2D heterostructure MgI2/ZrSe2 by r2SCAN+rVV10 -> binding energy 10.9 meV/Å², spacing 3.69 Å, interface dipole -0.124 eV
P63/mcm Ti5Si3(10-10) on Pm-3m YZn(110) by r2SCAN+rVV10 -> work of separation 3.18 J/m², shortest distance across 2.57 Å, contact potential 0.297 eV
1L MoSi2N4/Rh(111) interface by r2SCAN+rVV10 -> unrelaxed work of separation 0.542 J/m², spacing 3.06 Å, work function of the contact 5.28 eV, change of vacuum level on adding the sheet -1.01 eV
Fm-3m Au(111) on P3121 GaAsO4(01-12) by r2SCAN+rVV10 with HSE06 band edges (remark: this method failed a lab check: a barrier's change between two metals on one substrate) -> electron barrier 1.76 eV, hole barrier 3.55 eV
YThN2 [P4/mmm] by DFT-r2SCAN -> bulk modulus 178 GPa
F-43m BeSe(110)/R-3c LaAlO3(01-12), lattice match 3 by r2SCAN+rVV10 with HSE06 band edges -> valence offset (film less substrate) 0.912 eV, conduction offset (film less substrate) -0.996 eV
interface of Si0.5625Ge0.3125Sn0.125 with Si1−xGex (x = 0.53125), coherently strained to (001)-oriented Si by HSE06 with spin–orbit coupling -> electron barrier from the first layer into the second 0.0990 eV, hole barrier from the first layer into the second 0.212 eV, calculated first layer's gap 0.448 eV, calculated second layer's gap 0.758 eV
P42/mnm MgF2(100) on R-3m RbErS2(10-14) by r2SCAN+rVV10 -> work of separation 0.658 J/m², shortest distance across 2.27 Å, interface dipole 1.57 eV
Fm-3m SrF2(111)/I4/mcm TlInSe2(100) by r2SCAN+rVV10 with HSE06 band edges -> valence offset (film less substrate) -3.98 eV, conduction offset (film less substrate) 4.14 eV
interface of Zn0.6875Cd0.3125S0.3125Se0.6875 with GaAs0.125P0.5Sb0.375, coherently strained to (110)-oriented Ge by HSE06 with spin–orbit coupling (remark: this method failed a lab check: barrier for electrons) -> electron barrier from the first layer into the second 0.413 eV
Fm-3m Rh(111) on P63/mmc Tl(0001) by r2SCAN+rVV10 -> work of separation 2.56 J/m², shortest distance across 2.68 Å, contact potential 1.59 eV
P-3m1 PtSe2(0001) on top of P4/nmm BiOF(001) by r2SCAN+rVV10 with HSE06 band edges (remark: this method failed a lab check: a barrier's change between two metals on one substrate) -> electron barrier 1.73 eV, hole barrier 2.47 eV
double perovskite MoZnSr2O6 [I4/m] by DFT-r2SCAN -> net magnetic moment 0.00 μB per atom
Cmc21 Sr2Nb2O7(010) on P63/m Si3N4(10-10) by r2SCAN+rVV10 with HSE06 band edges -> valence offset (film less substrate) -3.00 eV, conduction offset (film less substrate) -4.74 eV
interface of InAs with AlAs1−xSbx (x = 0.875), coherently strained to (001)-oriented GaSb by HSE06 with spin–orbit coupling -> electron barrier from the first layer into the second 1.38 eV, hole barrier from the first layer into the second -0.131 eV, calculated first layer's gap 0.263 eV, calculated second layer's gap 1.51 eV
RhGe contact on GaAs(001) by DFT-r2SCAN -> interface energy 1.07 J/m²
Fm-3m K2O(110)/P42/mnm MgF2(110), lattice match 2 by r2SCAN+rVV10 with HSE06 band edges -> valence offset (film less substrate) 3.85 eV, conduction offset (film less substrate) -2.57 eV
In0.375Ga0.625As/In0.625Ga0.375As0.8125P0.1875 on InP(001) by HSE06 with spin–orbit coupling -> electron barrier from the first layer into the second 0.00902 eV, hole barrier from the first layer into the second 0.115 eV, calculated first layer's gap 0.602 eV, calculated second layer's gap 0.725 eV
F-43m BN(110) on P63/mmc MoTe2(0001), fit 2 by r2SCAN+rVV10 -> work of separation 0.322 J/m², shortest distance across 3.44 Å, interface dipole -0.0615 eV
monolayer ZrSe2 on NbSe2 by r2SCAN+rVV10 -> unrelaxed work of separation 0.266 J/m², spacing 3.35 Å, work function of the contact 5.80 eV, change of vacuum level on adding the sheet -0.0886 eV
2D heterostructure SnS/MoSe2 by r2SCAN+rVV10 with HSE06 band edges -> electron barrier from the lower sheet into the upper 0.775 eV
I-42m NiSi3P4(100) on Pbca HfO2(010), fit 3 by r2SCAN+rVV10 -> work of separation 1.59 J/m², shortest distance across 1.68 Å
I-42d ZnGeP2(110)/P21/m ZrSe3(001) stack by r2SCAN+rVV10 -> work of separation 0.326 J/m², shortest distance across 3.09 Å, interface dipole 0.364 eV
ZB InAs by r2SCAN+rVV10 -> calculated band gap 0.13 eV [measured: band gap 0.35 eV (zincblende, 298 K, direct)]